DD-r2SCAN gives a vacancy of Y in cubic Y2O3 in Ia-3 (on the Y site with 6 O neighbours at a mean 2.28 Å, net spin 1 μB at charge -2 and 0 μB at charge -3) (remark: one charge is never the lowest (negative U)) a charge-state transition level (3-/2-) referenced to the VBM of 2.39 eV and a charge-state transition level (3-/2-) under the CBM of 4.43 eV. DD-RSH-CAM predicts that a substitutional silicon impurity at the magnesium site (SiMg) in MgAl2O4 spinel (remark: the host's gap may be too wide) has a charge-state transition level (0/2+) referenced to the VBM of 7.70 eV and a charge-state transition level (0/2+) under the CBM of 1.54 eV. DD-RSH-CAM predicts that a substitutional iridium impurity at the aluminum site (IrAl) in ordered In0.25Al0.75P in P-43m, #215 (ordered phase of the alloy) (remark: spin-orbit coupling matters here, and is left out; less sure for a partly filled d or f shell; a charge may not be stable) has a charge-state transition level (2-/1-) referenced to the VBM of 2.27 eV and a charge-state transition level (2-/1-) under the CBM of 0.28 eV. r2SCAN with HSE06 band edges predicts that K on In's site in InAlP2 in P-4m2 has a charge-state transition level (2-/1-) referenced to the VBM of 1.27 eV and a charge-state transition level (2-/1-) under the CBM of 1.00 eV. dielectric-dependent range-separated hybrid r2SCAN predicts that F_Te in free-standing monolayer GaTe (remark: such values missed their lab check) has a charge-state transition level (0/1+) referenced to the VBM of 1.35 eV, a charge-state transition level (0/1+) under the CBM of 1.48 eV, a CTL (+1/0) w.r.t. vacuum of -4.74 eV, a charge-state transition level (1-/0) referenced to the VBM of 1.68 eV, a charge-state transition level (1-/0) under the CBM of 1.15 eV and a CTL (0/-1) w.r.t. vacuum of -4.41 eV. HISS gives Fe on Ti's site in rutile TiO2 in P42/mnm (net spin 3 μB at charge +1 and 4 μB at charge 0) (remark: one charge is never the lowest (negative U); the spin is unsure; depends on the cell's size; the host itself traps this carrier about as well; this method missed its lab check) a charge-state transition level (0/1+) referenced to the VBM of 0.46 eV and a charge-state transition level (0/1+) under the CBM of 3.70 eV. HISS gives the sodium–zinc complex (Na_i–Zn_Si) in Si (μ_tot(q = 0) = 1 μB, μ_tot(q = -1) = 0 μB) (remark: this method missed its lab check) a charge-state transition level (1-/0) referenced to the VBM of 0.46 eV and a charge-state transition level (1-/0) under the CBM of 0.96 eV. DD-r2SCAN gives a substitutional niobium impurity (NbC) in C in Fd-3m, #227 (μ_tot(q = +1) = 0 μB, μ_tot(q = 0) = 1 μB) a charge-state transition level (0/1+) referenced to the VBM of 2.54 eV and a charge-state transition level (0/1+) under the CBM of 3.05 eV. DD-RSH-CAM predicts that Nb on As's site in As2Se3 in C2/m (on the 4i site with 6 Se neighbours at a mean 2.68 Å) (remark: less sure for a partly filled d or f shell; a charge may not be stable; this method missed its lab check) has a charge-state transition level (1+/2+) referenced to the VBM of 0.52 eV, a charge-state transition level (1+/2+) under the CBM of 0.42 eV, a charge-state transition level (0/1+) referenced to the VBM of 0.68 eV, a charge-state transition level (0/1+) under the CBM of 0.26 eV, a charge-state transition level (1-/0) referenced to the VBM of 0.77 eV and a charge-state transition level (1-/0) under the CBM of 0.16 eV. HSE06 hybrid DFT gives Cd on Al's site in luzonite Ga3AlAs4 in P-43m (an ordered alloy) (remark: may be too deep; not checked against measurements) a charge-state transition level (1-/0) referenced to the VBM of 0.23 eV and a charge-state transition level (1-/0) under the CBM of 1.44 eV. DD-RSH-CAM predicts that Ir on In's site in InAl7N8 in Cm (an ordered alloy) (remark: spin-orbit coupling matters here, and is left out; less sure for a partly filled d or f shell) has a charge-state transition level (1+/2+) referenced to the VBM of 2.04 eV, a charge-state transition level (1+/2+) under the CBM of 3.18 eV, a charge-state transition level (0/1+) referenced to the VBM of 2.72 eV, a charge-state transition level (0/1+) under the CBM of 2.50 eV, a charge-state transition level (1-/0) referenced to the VBM of 3.39 eV and a charge-state transition level (1-/0) under the CBM of 1.83 eV. r2SCAN meta-GGA predicts that the copper–carbon complex (Cu_i–C_O) in corundum (Al2O3) (lowest-energy configuration for each charge state) (remark: not checked against measurements) has a charge-state transition level (1-/0) referenced to the VBM of 4.36 eV, a pressure derivative of the (0/-1) level position above the valence-band maximum of 16 meV/GPa and a rate of change with pressure of EC − ET for the (0/-1) level of 34 meV/GPa.